formula	space group	method	formation energy [eV atom⁻¹]	expt.
CsLuZnTeSe2	Cmcm, no. 63	r2SCAN+rVV10	-1.5	-
Sc3PdCu8	P3m1	r2SCAN	-0.3	-
K3MoN3	Cmcm, no. 63	r2SCAN	-0.5	-
Zr4RhCu	I422	r2SCAN	-0.4	-
PdAu14Sn	Amm2, no. 38	r2SCAN	0.0	-
CrFe2Ni2	P-1, no. 2	r2SCAN	0.1	-
Na2Pb3I8	C2/m	r2SCAN+rVV10	-0.9	-
RhI3	R-3	r2SCAN+rVV10	-0.4	RhI3 (C2/m): formation enthalpy = -40 kcal/mol, or -0.434 eV/atom (298 K)
K3FeIn2O6	C2/m, no. 12	r2SCAN+U	-1.8	-
Sc3Zr	P21/m	r2SCAN	0.0	-
Ag4Sb	I4/m	r2SCAN	0.1	-
Ca3Ru4Ge4	I-43m	r2SCAN	-0.6	-
Sr3Ir3Si2	Pnma	r2SCAN	-0.7	-
Ca3IrAl3Ge2	P-62m	r2SCAN	-0.7	-
Na2In(CO3)(PO4)	P2_1/m, no. 11	r2SCAN	-2.1	-
CrSnSe3	P2_1/m, no. 11	r2SCAN+rVV10	-0.6	-